Zn2Ga3Ge5 (C2) by r2SCAN meta-GGA -> magnetic moment 0.00 μB/atom
AgAlAs2Cs2 (P4_2/m) by r²SCAN+rVV10 -> formation energy -0.57 eV/atom
BaCaSi(2 0 1) slab (Pnma) by r2SCAN meta-GGA -> surface energy 0.65 J/m2
O3PbRh (Cmcm) by r2SCAN meta-GGA -> magnetic moment 0.00 μB/atom
MoNaO6Re2 (P-1) by r2SCAN meta-GGA -> computed least direct gap 1.11 eV
Ir2PtZr (P4/mmm) by r2SCAN meta-GGA -> density 17.78 g/cm³, energy above competing phases 9 meV/atom, cohesive energy 7.30 eV/atom, states at Fermi level 0.42 per eV per atom
OZnZr6 (P-1) by r2SCAN meta-GGA -> shear modulus 52 GPa, Young's modulus 135 GPa
Bi2Sb2Te3 (R-3m) by rev-vdW-DF2 -> magnetic moment 0.00 μB/atom
Bi2NiSiS6 (P-1) by r²SCAN+rVV10 -> formation energy -0.46 eV/atom
S3ScY (Pnma) by r2SCAN meta-GGA -> magnetic moment 0.00 μB/atom
Mo3O7Zn (R3) by HSE06 hybrid DFT -> computed least direct gap 1.89 eV
Ni6O8Ti (Fm-3m) by r²SCAN+U -> density 5.97 g/cm³
Fe3GaIn3MnO12 (Cmcm) by r²SCAN+U -> density 6.02 g/cm³, energy above competing phases 33 meV/atom
H18Mg3W2 (R-3c) by r²SCANh -> formation energy -0.15 eV/atom
Zr2AuIn2 (I4/mmm) by r2SCAN meta-GGA -> volume 21.6 Å³/atom
BiHfNb3S (P4mm) by r2SCAN meta-GGA -> bulk modulus 98 GPa
AsIr2O5 (P2_1/c) by r²SCAN+rVV10 (remark: the magnetic order is undecided) -> largest atomic moment 0.18 μB, magnetisation 0.03 T, size of the spin polarisation at Fermi level 15 %, lead of parallel spins over the best other order 0.0 meV per magnetic atom
Mg2N3P (Cmc2_1) by r2SCAN meta-GGA -> density 3.12 g/cm³, energy above competing phases -244 meV/atom, cohesive energy 4.65 eV/atom
HMnPd4 (Cmmm) by r2SCAN meta-GGA -> largest atomic moment 4.24 μB, magnetisation 0.75 T, size of the spin polarisation at Fermi level 46 %, lead of parallel spins over the best other order 13 meV per magnetic atom
Pd5Te4 (I4/m) by r²SCAN+rVV10 -> formation energy -0.33 eV/atom
Ti2MoCo4Al (P4/mmm) by r2SCAN meta-GGA -> shear modulus 95 GPa, Young's modulus 242 GPa
MnNiO3 (Pnna) by r²SCAN+U -> lead of the best altermagnetic order over the best other -7.2 meV per magnetic atom
GaSnV2 (I4/mcm) by r2SCAN meta-GGA -> largest atomic moment 2.14 μB, magnetisation 0.00 T, size of the spin polarisation at Fermi level 0.00 %, lead of parallel spins over the best other order -226 meV per magnetic atom
Ti3P-type SiTa3(2 1 0) slab by r2SCAN meta-GGA -> work function 3.84 eV